Computed values

YFeW₂O₈ (space group P1̄, triclinic) by r2SCAN+U → calculated min. direct gap 0.94 eV
Sr3CaS4 (space group Cmmm) by HSE06 → calculated min. direct gap 3.41 eV, calculated band gap with SOC 3.37 eV
Cu₆CrO₈ (space group Fm3̄m, cubic) by r2SCAN+U → calculated min. direct gap 0.74 eV
SrAsF₅ (space group Pbcm, orthorhombic) by HSE06 → calculated min. direct gap 6.90 eV
Be2SeS (space group P-4m2) by HSE06 → calculated min. direct gap 3.63 eV
C6H2N2TeBr2 (space group P21/c) by HSE06 → calculated min. direct gap 2.42 eV
Na6TeO6 (space group P21/c) by HSE06 → calculated min. direct gap 4.19 eV
HfV₂O₆ (space group Pbcn, orthorhombic) by HSE06 → calculated min. direct gap 2.21 eV, mass per unit volume 6.84 g/cc, formation energy with respect to competing phases 30 meV per atom
Bi6TeO12 (space group R-3) by HSE06 → calculated min. direct gap 3.73 eV
monoclinic NiP2 (space group C2/c) by HSE06 → calculated min. direct gap 1.49 eV, mass per unit volume 4.55 g/cc, formation energy with respect to competing phases -101 meV per atom [measured: band gap 0.5 eV (monoclinic, polycrystal, thermal gap, extrapolated to 0 K, resistivity versus temperature), density 4.576 g/cm³ (x-ray)]
InSiTe₃ (space group R3̄, rhombohedral) by HSE06 → calculated min. direct gap 1.29 eV, calculated band gap with SOC 1.00 eV
orthorhombic antimony selenide by HSE06 → calculated min. direct gap 1.43 eV [measured: smallest direct gap 1.17 eV (orthorhombic, 298 K)]
GeMoO₄ (space group I4₁md, tetragonal) by HSE06 → calculated min. direct gap 1.05 eV
V4O7 (space group P-1) by HSE06 → calculated min. direct gap 2.06 eV, mass per unit volume 4.74 g/cc, formation energy with respect to competing phases 3 meV per atom [measured: band gap 0.15 eV]
Mg2ZnAs2 (space group P3m1) by HSE06 → calculated min. direct gap 1.48 eV, calculated band gap with SOC 1.08 eV
AgCuCdSiSe₄ (space group I4̄, tetragonal) by HSE06 → calculated min. direct gap 1.38 eV, calculated band gap with SOC 1.31 eV
ordered Mg₀.₅Cd₀.₅Se (space group Pmn2₁, orthorhombic) by HSE06 → calculated min. direct gap 2.40 eV
SrCa2(PO4)2 (space group R-3m) by HSE06 → calculated min. direct gap 7.45 eV
Sm₂WN₄ (space group Fddd, orthorhombic) by HSE06 (remark: 4f levels left out) → calculated min. direct gap 2.22 eV
antifluorite magnesium stannide (space group Fm3̄m, cubic) by r²SCAN → calculated min. direct gap 2.02 eV [measured: smallest direct gap 1.2 eV]
ZnCr₂Se₄ (space group Fd3̄m, cubic) by HSE06 → calculated min. direct gap 1.36 eV [measured: optical gap 1.28 eV (spinel, absorption edge)]
RbNa₂P (space group Pmmn, orthorhombic) by HSE06 → calculated min. direct gap 0.88 eV
La₂B₄O₉ (space group P1̄, triclinic) by HSE06 → calculated min. direct gap 6.91 eV, calculated band gap with SOC 6.89 eV
MgNi2O4 (space group I41/amd) by HSE06 → calculated min. direct gap 2.36 eV, mass per unit volume 4.95 g/cc, formation energy with respect to competing phases 69 meV per atom